Si2Cl6 adsorbed on a full inhibitor layer of butanethiol (bound by BuSH → C4H9S* + ½ H2; 5.6 per nm²), less one molecule per cell, on TiN (100), bare (surface cell area 1.78 nm², p = 10 Pa) was studied in transition-state theory on rev-vdW-DF2//r²SCAN+rVV10 (remark: not checked against measurements; the reference layer relaxed to a lower form; with estimated vibrations), where its log10 of the fractional coverage of physisorbed or chemisorbed intact molecules in equilibrium with the gas at 400 °C, not counting reactions equals -10.8.
Diethylzinc adsorbed on a full inhibitor layer of (dimethylamino)trimethylsilane (bound by SiMe3(NMe2) + H* → SiC3H9* + C2H7N; 2.5 per nm²), less one molecule per cell, on non-crystalline HfO2 with 6.7 surface OH groups per square nanometer (surface cell area 1.19 nm²) was studied in transition-state theory on r²SCAN+rVV10 (remark: not checked against measurements; one patch of a glass that a learned potential made; with estimated vibrations), where its Ea(molecular desorption, 250 °C) in the Arrhenius rate law equals 0.98 eV, its log10 of the frequency factor for molecular desorption in s⁻¹ at 250 °C equals 18.0, its base-10 logarithm of the rate constant for desorption of the intact molecule in s⁻¹ at 150 °C equals 6.3, its base-10 logarithm of the rate constant for desorption of the intact molecule in s⁻¹ at 250 °C equals 8.6 and its base-10 logarithm of the rate constant for desorption of the intact molecule in s⁻¹ at 350 °C equals 10.1.
The reaction O-H* + SiH2I2 → O-SiH2I* + HI at a full inhibitor layer of (dimethylamino)trimethylsilane (bound by SiMe3(NMe2) + H* → SiC3H9* + C2H7N; 2.8 per nm²), less one molecule per cell, on non-crystalline SiO2 with 4.1 surface OH groups per square nanometer (surface cell area 1.45 nm²) was studied in optB88-vdW//r²SCAN+rVV10 (remark: not checked against measurements; from a constrained structure, not a true saddle; one patch of a glass that a learned potential made; the slab has a lower form), where its saddle-point energy relative to the isolated reactants equals 0.27 eV, its transition-state energy relative to the adsorbed state equals 0.95 eV and its shift of the transition-state energy by the inhibitor, inhibited less uninhibited surface, each at its best site equals 0.13 eV.
The reaction C2F3O* + H2O → C2HF3O + OH* at a full inhibitor layer of CF3COOH (bound by CF3COOH → C2OF3* + O* + ½ H2; 3.4 per nm²) on bare W(110) (1.48 nm² cell, gas at 10 Pa) was studied in transition-state theory on r²SCAN+rVV10 (remark: this method missed its lab check on layers' densities and losses), where its 250 °C desorption rate constant of the gaseous product, as log10(k/s⁻¹) equals 5.1 and its log10 γ (γ = reaction probability per collision) at 250 °C equals -6.5.